| compound | space group | system | functional | remark | result | experiment |
|---|---|---|---|---|---|---|
| Ge3N4 | I-43d | - | r2SCAN meta-GGA | - | density 5.77 g/cm³; energy above competing phases 58 meV/atom; cohesive energy 4.50 eV/atom | Ge3N4 (phase not stated): density = 5.25 g/cm³ (300 K) |
| CsF6NaOW | Cmc21 | - | r2SCAN meta-GGA | - | net magnetic moment 0.00 μB/atom | - |
| F4LiO2Re | P-421m | - | the RPA on parting layers (on PBEsol's orbitals, with r2SCAN+rVV10's spacing and relaxation) | - | exfoliation energy by the RPA 12.8 meV/Å² | - |
| As2KTi | P63/mmc | - | r2SCAN meta-GGA | - | shear modulus 21 GPa; Young's modulus 54 GPa | - |
| GaO6ScTe | P321 | (11-20) surface plane | band alignment in G0W0 (on r2SCAN's bands) | from the mean of two faces 0.5 eV apart | ionisation energy by G0W0 9.11 eV; electron affinity by G0W0 at the most stable face 3.36 eV | - |
| CoFeN8V6 | P3m1 | neutral N vacancy | r2SCAN meta-GGA | - | change of the net moment by a vacancy 2.13 μB | - |
| Al5Gd3O12 | Ia-3d | - | an estimate of Ce³⁺'s light (r2SCAN+U ΔSCF and a learned potential's force constants) | - | estimated Stokes shift of Ce³⁺ 0.33 eV; estimated width of each of Ce³⁺'s two emission bands at 300 K 255 meV | - |
| O2Ta | I41/a | - | r2SCAN meta-GGA | - | net magnetic moment 0.00 μB/atom | - |
| CNbTa | Pmc21 | - | r2SCAN meta-GGA | - | bulk modulus 256 GPa | - |
| Hf6N9Sc8 | R-3m | - | r2SCAN meta-GGA | - | formation energy -1.68 eV/atom | - |
| Ni16AlSi7O32 | P-43m | - | r2SCAN+U | the magnetic order is undecided | largest atomic moment 1.71 μB; magnetisation 0.33 T; size of the spin polarisation at Fermi level 100 %; lead of parallel spins over the best other order -1 meV per magnetic atom | - |
| As2Mg2O7 | C2 | (110) surface plane | r2SCAN meta-GGA | - | surface energy 0.62 J/m2 | - |
| AlCMn3 | Pm-3m | compare: mixture | DFT (PBEsol) | - | volume in PBEsol 10.57 Å³ per atom; formation energy in PBEsol -0.178 eV per atom; largest moment on an atom in PBEsol 1.15 μB | - |
| AlZn2 | P-3m1 | (11-20) surface plane | r2SCAN meta-GGA | - | work function 4.21 eV | - |
| Al2GeMgTe3Zn | Pc | - | DD-r2SCANH with spin-orbit coupling | - | calculated band gap 2.05 eV | - |
| BeS2Zn | Pmc21 | P-for-S substitution | the study of a defect (r2SCAN+rVV10, along one configuration coordinate) | - | room-temperature width of the acceptor's emission band 0.36 eV; defect's Huang-Rhys factor 7.6 | - |
| AsCu3Te4 | I-42m | (102) surface plane | RPBE | on (102), next to Cu and Te, at a higher saddle than the lowest, with the bond at 1.70 Å | transition-state energy for splitting O2 in RPBE 0.80 eV | - |
| AuCrO2 | R-3m | (01-12) surface plane | r2SCAN meta-GGA | - | ionization energy 4.66 eV | - |
| Cd16PdTe16 | R3m | (01-12) surface | r2SCAN meta-GGA | perhaps lowered by a distortion | surface energy 0.41 J/m2 | - |
| InReTaTi | P4/nmm | - | r2SCAN meta-GGA | - | formation energy -0.28 eV/atom | - |
| CsSr3Nb8O16 | Pm | - | r2SCAN meta-GGA | - | shear modulus 62 GPa; Young's modulus 164 GPa | - |
| AlCuGeP4Si | I-4 | - | r2SCAN meta-GGA | - | bulk modulus 97 GPa | - |
| OPb | Cmcm | - | r2SCAN meta-GGA | - | calculated band gap 2.30 eV | OPb (phase not stated): band gap = 2.8 eV |
| Al6Gd5LaO18 | P321 | - | r2SCAN meta-GGA | - | density 7.32 g/cm³; energy above competing phases 12 meV/atom; cohesive energy 6.80 eV/atom | - |
| As31Cd8Mg8MoSeSn15 | P1 | - | r2SCAN+rVV10 | - | density 5.06 g/cm³; energy above competing phases 50 meV/atom; cohesive energy 3.10 eV/atom | - |
| CsO8PSb2 | C2/m | - | r2SCAN meta-GGA | - | electronic permittivity by r2SCAN 2.87 | - |
| SrB5C2N2H3 | P1 | - | HSE06 hybrid DFT | - | calculated least direct gap 3.31 eV; calculated band gap with spin-orbit coupling 3.14 eV; density 2.67 g/cm³; energy above competing phases 49 meV/atom | - |
| HgN2O6 | Ccce | - | r2SCAN+D4 | - | calculated least direct gap 2.10 eV | - |
| Lu6Hf3N10 | C2/m | - | r2SCAN meta-GGA | - | shear modulus 141 GPa; Young's modulus 338 GPa | - |
| AgAu6Cu4Pd | Pmmm | - | r2SCAN meta-GGA | - | volume 15.3 Å³/atom | - |
| Al9Co2Cs | P6/mmm | - | a learned potential, on a structure that the potential relaxed and DFT didn't | - | volume by a learned potential, on a structure that it relaxed and DFT didn't 18.10 Å³ per atom; formation energy by a learned potential, on a structure that it relaxed and DFT didn't -0.275 eV per atom; energy above rivals by a learned potential, on a structure that it relaxed and DFT didn't 19 meV per atom | - |
| Fe3MnPu4Si4 | P-42m | - | r2SCAN meta-GGA | - | largest atomic moment 4.95 μB; magnetisation 1.72 T; size of the spin polarisation at Fermi level 48 %; lead of parallel spins over the best other order 13 meV per magnetic atom | - |